DFT results

Calculations on HfSiO4 (space group I4_1/amd) ([001] axis strained uniaxially by +0.5%) with DFT-PBEsol (remark: doubtful: two programs disagree under PBEsol) yield a hole conductivity effective mass (directional harmonic mean) of 2.344 m_0. Calculations on Sc2Te2ClBr (space group Cm) with r²SCAN+D3(BJ) yield a hole conductivity effective mass (directional harmonic mean) of 0.721 m_0. Calculations on C2H6Hg2O6S2 (space group C2/c) (external pressure of 1.5 GPa) with DFT (LDA) (remark: doubtful) yield a hole conductivity effective mass (directional harmonic mean) of 1.127 m_0. With r²SCAN+D3(BJ), we obtain for C18H16N4O2 (space group P-1) (external pressure of 6 GPa) (remark: doubtful) a hole conductivity effective mass (directional harmonic mean) of 2.752 m_0.